Calculated properties

We ran rev-vdW-DF2 on the band of the Ge-H stretch of GeH3 bonded to Ge (one mode per cell) at the reacting site after the step Ge2H6(g) → GeH3* + GeH3* (at two bonded surface atoms (bare Si and bare Ge)) on otherwise H-covered Si(110) (1.3 nm² cell) (remark: the product may have lower forms) and found that its harmonic wavenumber is 2092 cm^-1.
When AsH₃ on the clean Ti-terminated TiN(111) surface (1.08 intact molecules per nm²) is calculated with vdW-DF2 (remark: at best metastable, as a reacted form is lower in r2SCAN+rVV10), the shortest As_ads–Ti_surf bond distance is 2.71 Å.
We ran DFT-r2SCAN on a Ga atom (bonded to 4 O; 3.24 Å from the defect) at interstitial H (charge -1; as H on metal; nearest metals Ga at 1.6 Å, Zn at 2.9 Å, Zn at 3.1 Å, Ga at 3.2 Å and Zn at 3.4 Å) in amorphous gallium zinc oxide with an atomic Ga:Zn ratio of 1:2 (remark: not checked against measurements; a learned potential made the glass; usually not the lowest form at this charge; without the cell's charged background, about 0.2 eV higher per unit of positive charge; with the core hole its sign may differ) and found that its Ga 1s binding energy shift without final-state effects, relative to the Ga average in the defect-free film is -0.09 eV and its initial-state Ga 1s core-level shift (CLS) from the same atom's binding energy in the pristine structure is -0.11 eV.
We ran ωB97X-D3(BJ) on a gas-phase ligand-exchange intermediate (reactants TaBr₅ + TiCl₄, products TaBr₄Cl + TiBrCl₃) (S = 0, new bonds formed and old bonds not yet broken) and found that its relative entropy at 298 K and 1 bar (vs. separated reactants) is -177.2 J/(mol K), its Br–Ti bond length (additional bond between the reactants) is 2.68 Å, its Br-Ti Mayer bond order (extra bond between the reactants) is 0.52 and its Hirshfeld charge of the first reactant fragment is 0.16 e.
When Cl randomly substituted for Ir in cubic iridium (Fm3̄m) (defect-to-lattice-site ratio 2.9:100) is calculated with DFT-PBEsol, the N(E_F) is 0.90 states/(eV atom).
We ran DFT-HSE06 on near-interfacial O_i defect in an a-Al₂O₃/a-In₃GaZn₂O₈ stack (depth 6.2 Å in a-In₃GaZn₂O₈ from interface 2, q = +2: 1 In and 2 O neighbours, q = -2: 2 In and 1 Zn neighbours) (remark: one site in one model; a metastable level; this method missed its lab check) and found that its trap energy E_T − E_V for the +1/0 transition, with respect to the a-In₃GaZn₂O₈ valence band is 1.04 eV, its trap level (+1/0) below E_C of a-In₃GaZn₂O₈ is 1.23 eV, its trap energy E_T − E_V for the +1/0 transition, with respect to the a-Al₂O₃ valence band is 1.50 eV and its trap level (+1/0) below E_C of a-Al₂O₃ is 3.94 eV.
When Mg at the Ru(0001)/N-terminated WC-type TaN(0001) coincidence interface (A = 1.01 nm² per solute, coincidence lattice of 16:13 surface meshes, azimuthal rotation 13.9°, TaN strained by 2.2% and 2.2%) is calculated with RPBE (remark: the same calculation in r2SCAN missed its lab check; an idealized interface, with no sites tried inside the TaN; the fracture surfaces are metastable), the Rice-Wang strengthening energy per solute atom (positive = strengthening, negative = embrittling), solute remaining on the TaN surface is -0.39 eV.
When the band of the O-H stretch of hydrogen-bonded OH bonded to Si (one mode per cell) at the reacting site after the step O-Mo(NMe2)3* → O-MoH(NMe2)2* + MeN=CH2 (earlier: Mo(NMe2)4 binds at O-H and loses NMe2 as HNMe2) on alpha-cristobalite SiO₂ (101) surface carrying 4.9 × 10¹⁴ single silanols/cm² (computational cell 1.6 nm² in area) is calculated with rev-vdW-DF2 (remark: such values missed their lab check in r2SCAN+rVV10; the product may have lower forms), the harmonic wavenumber is 3316 cm^-1.
When an In atom (bonded to 6 O; 2.75 Å from the defect) at interstitial H (charge +1; as a hydroxyl; nearest metals In at 2.4 Å, In at 2.7 Å, In at 2.8 Å, In at 2.9 Å and In at 3.7 Å) in In₂O₃ with an amorphous structure is calculated with LAK on r²SCAN geometries (remark: such values missed their lab check, which had only other elements; a learned potential made the glass), the C_Q(¹¹⁵In) is 179 MHz.
When a defect pair of Si-site Ge and Si-site Ge in β-trisilicon tetranitride (P6₃/m) (total spin moment of 0 μB in the 0 charge state and 1 μB in the -1 charge state) is calculated with HISS + one-dimensional multiphonon theory with HSE06 coupling (remark: one charge is never the lowest (negative U); the pair isn't bound at some charges; the carrier changes its orbital on the way; from an extrapolated curve; such values missed their lab check badly, and real capture can be far faster), the σ_n(T = 300 K) for direct multiphonon capture of an electron at a defect of charge 0 is 9.7e-18 cm².
When diffusion of the interstitial F in bulk tetragonal WSi2 is calculated with RPBE (remark: the same calculation in r2SCAN missed its lab check), the energy barrier for migration is 0.27 eV.
We ran PBEsol on rescaled r²SCAN geometries on an isolated 0.56 nm thick (100) slab of orthorhombic palladium monosilicide (Pnma) (8-atomic-layer slab, both surfaces Si-terminated, unrelaxed spacing of 0.97 Å to the subsurface Pd layer, T = 300 K, transport along [001]) (remark: not checked against measurements) and found that its ballistic Landauer conductance per width is 3.32 G₀/nm, its ballistic conductance per unit cross-sectional area is 0.463 ×10¹⁵ S/m², its Sharvin conductance per unit area relative to the bulk value is 1.00 and its electrical conductivity normalized to the bulk value for the same constant relaxation time is 0.462.
We ran HSE06 + one-dimensional multiphonon theory on the Ga self-interstitial in 3C-gallium monophosphide (total spin moment of 0 μB in the +3 charge state and 1 μB in the +2 charge state) (remark: other routes probably dominate; such values missed their lab check badly, and real capture can be far faster) and found that its hole trapping cross-section at 300 K, direct multiphonon mechanism, trap charge +2 before capture is 4.7e-22 cm², its hole trapping cross-section at 150 K, direct multiphonon mechanism, trap charge +2 before capture is 6.2e-23 cm², its hole trapping cross-section at 450 K, direct multiphonon mechanism, trap charge +2 before capture is 1.2e-21 cm², its C_p (300 K, direct multiphonon capture, defect charge q = +2 before capture) is 6.8e-15 cm³/s and its local Arrhenius activation energy of the cross-section for capturing a hole at charge +2, near 300 K is 0.07 eV.
We ran PBEsol ΔSCF on HSE06 geometries on an O atom (bonded to 2 Hf at 2.00 to 2.01 Å and 1 La at 2.32 Å; 4.9 Å from the defect's centre; 2.3 Å into the amorphous HfO2 from the SiO2/HfO2 interface nearest the channel's upper face) at an O vacancy with added H (charge +1; at the SiO2/HfO2 interface nearest the channel's upper face) in a stack of HfO₂/SiO₂/Si(001) stack with La doping in the dielectric (remark: atoms' shifts narrowly missed their lab check; one small model of the interface; includes a wider rearrangement of the stack; atoms move off their sites) and found that its O 1s binding energy shift with respect to the same atom without the defect is 0.01 eV, its initial-state O 1s binding energy shift relative to the same atom in the defect-free structure is 0.06 eV and its final-state contribution to the O 1s core-level shift relative to the same atom without the defect is -0.05 eV.
When the elementary step Hf(NH)Br* → HfBr* + NH* on HfN(100) with mixed Hf/N termination is calculated with r²SCAN+rVV10//rev-vdW-DF2 (remark: the same calculation in rev-vdW-DF2 missed its lab check), the intrinsic activation energy of the surface step, from the adsorbed reactant is 2.82 eV.
When atomic O on the stepped (211) facet of Rh (1.4 oxygen atoms per square nanometre, energetically most favourable site) is calculated with rev-vdW-DF2, the maximum displacement of the host atoms is 0.12 Å and the host deformation energy is 0.16 eV.